Computed values

HSE06 gives NaCe₂TaO₆ (space group P2₁/c, no. 14) a computed minimum vertical gap between the valence and conduction bands of 3.53 eV.
HSE06 predicts that C₂₀H₁₂Ag₂O₄ (space group C2/c, no. 15) has a computed electronic band gap of 3.72 eV.
r2SCAN gives Y₄Ru₃Ag (space group P4/mmm, no. 123) an average volume per atom of 20.4 A^3/atom.
r2SCAN+U gives MnSnF₆ (space group Fm-3m, no. 225) a minimum Sn–F interatomic distance of 1.97 Å and a minimum Mn–F interatomic distance of 2.10 Å.
r2SCAN gives Ca₂PdCu (space group Fm-3m, no. 225) a formation energy of -0.34 eV/atom.
r2SCAN shifted to the HSE06 gap predicts that LiSrCeS₃ (space group Pnma, no. 62) has a refractive index at 589 nm for light polarized along a of 2.26, an index of refraction for b-polarized light (589 nm) of 2.24 and an index of refraction along c at a wavelength of 589 nm of 2.26.
r2SCAN predicts that chrome carbide (Cr₃C₂) (space group Cmcm, no. 63) has a second-order elastic constant C11 of 527 GPa, a second-order elastic constant C12 of 110 GPa, a second-order elastic constant C13 of 119 GPa, a second-order elastic constant C22 of 453 GPa, a second-order elastic constant C23 of 162 GPa and a second-order elastic constant C33 of 377 GPa.
r2SCAN predicts that ordered Hf₀.₅Ti₀.₅Ni (space group P2₁/m, no. 11) has an avg. Bader charge (Hf) of 1.49 e, an avg. Bader charge (Ti) of 1.33 e and an avg. Bader charge (Ni) of -1.41 e.
r2SCAN shifted to the HSE06 gap gives Rb₃TcF₈ (space group P6₃mc, no. 186) a static index of refraction (electronic only) of 1.55, a clamped-ion dielectric permittivity ε(∞) of 2.39, a RI at 589 nm of 1.56, an optical anisotropy Δn in the long-wavelength limit of 0.004, a birefringence at 589 nm of 0.005 and an Abbe no. of 50.
r2SCAN+rVV10 predicts that TlCu2MnTe4 (space group I-42m) has a size of the spin moment per manganese atom with spin-orbit interaction included of 4.15 μ_B and a net spin moment μ_S from a spin-orbit calculation of 4.06 μB per formula unit.
r2SCAN+rVV10 gives RbAuPaSe3 (space group Cmcm) a minimum Au–Se interatomic distance of 2.57 Å, a minimum Pa–Se interatomic distance of 2.89 Å and a minimum Rb–Se interatomic distance of 3.42 Å.
r2SCAN predicts that TaNbW (space group Cmcm, no. 63) has a small-sphere absorption in water over the 400–700 nm range of 12 μm²/μm³ and a small-sphere absorption in water over the 700–1350 nm range of 5.0 μm²/μm³.